Formula  Symmetry  Theory  Result
HoTeO3Cl  Pnma, orthorhombic  r2SCAN shifted to the HSE06 gap  long-wavelength refractive index 1.85; high-frequency dielectric constant 3.43; index of refraction n for 589 nm light 1.89; static electronic birefringence 0.088; Δn(589 nm) 0.098; Abbe number (νd) 34
K6LiFe24S26Cl  Pmm2  r2SCAN shifted to the HSE06 gap  long-wavelength refractive index 2.73; high-frequency dielectric constant 7.46; index of refraction n for 589 nm light 3.13; static electronic birefringence 0.109; Δn(589 nm) 0.578; direct absorption onset at α = 1 μm⁻¹ 1.55 eV
USm2O6  Immm, orthorhombic  r2SCAN shifted to the HSE06 gap  long-wavelength refractive index 2.27; high-frequency dielectric constant 5.17; index of refraction n for 589 nm light 2.37; static electronic birefringence 0.043; Δn(589 nm) 0.046; Abbe number (νd) 17
SbOF3  Immm, orthorhombic  r2SCAN+rVV10 shifted to the HSE06 gap  long-wavelength refractive index 1.63; high-frequency dielectric constant 2.67; index of refraction n for 589 nm light 1.65; static electronic birefringence 0.106; Δn(589 nm) 0.111; Abbe number (νd) 43